Computed values

When Cr$_4$TaW (F$\bar{4}$3m) is calculated with r2SCAN meta-GGA, the Cr–Cr nearest-neighbor distance is 2.41 Å, the first-neighbor distance r(Ta–Cr) is 2.83 Å and the first-neighbor distance r(W–Cr) is 2.83 Å.